SnSi5Ge6 (space group P3m1), neutral Ge vacancy (site 5 of 6), 36-atom cell by DFT-PBE => net spin magnetisation per cell 0.000 μB, largest on-site spin moment 0.000 μB
caesium iodate (space group No. 160), neutral point defect I_{i}, 35 atoms/cell by r2SCAN+D3(BJ)-ATM => net spin magnetisation per cell 1 μB, largest on-site spin moment 0.352 μB
ordered Cd0.5Zn0.5O (space group No. 156), point defect N_{O} (next to 3 Cd and 1 Zn), -2.4% biaxial strain in the (0001) plane (indexed on the ordered cell), 5.56% N doping by DFT-PBE (remark: doubtful) => net spin magnetisation per cell 1.074 μB, largest on-site spin moment 0.644 μB
AlBAs2 (space group No. 24), neutral point defect V_{As} (site 3 of 3), 32 atoms/cell by PBEsol+D3 => net spin magnetisation per cell 1 μB, largest on-site spin moment 0.058 μB